DFT-r2SCAN gives intermetallic Y3Ni3Zn [Cmcm, no. 63] an unscreened Drude plasma energy of 3.20 eV, a lowest principal unscreened plasma frequency of 2.26 eV, a lowest plasmon frequency of 13.35 eV, a plasmonic figure of merit −ε′/ε″ at 633 nm of 0.09, an absorptance averaged over the solar spectrum in the opaque limit of 39 % and a visible light transmittance of a 10 nm film of 25 %.
DFT-r2SCAN gives MgNiRuGa [Pmmm] an unscreened Drude plasma energy of 4.93 eV, a lowest principal unscreened plasma frequency of 3.97 eV, a lowest plasmon frequency of 17.54 eV, a plasmonic figure of merit −ε′/ε″ at 633 nm of 0.07, an absorptance averaged over the solar spectrum in the opaque limit of 42 % and a visible light transmittance of a 10 nm film of 24 %.
DFT-r2SCAN predicts that intermetallic Sc2RuRh [P4/mmm, no. 123] has an unscreened Drude plasma energy of 5.99 eV, a lowest principal unscreened plasma frequency of 5.93 eV, a lowest plasmon frequency of 10.93 eV, a plasmonic figure of merit −ε′/ε″ at 633 nm of 0.05, an absorptance averaged over the solar spectrum in the opaque limit of 42 % and a visible light transmittance of a 10 nm film of 38 %.
DFT-r2SCAN predicts that Sr2Pt4AuGe3 [P-4m2] has an unscreened Drude plasma energy of 4.53 eV, a lowest principal unscreened plasma frequency of 3.21 eV, a lowest plasmon frequency of 13.70 eV, a plasmonic figure of merit −ε′/ε″ at 633 nm of 0.50, an absorptance averaged over the solar spectrum in the opaque limit of 39 % and a visible light transmittance of a 10 nm film of 37 %.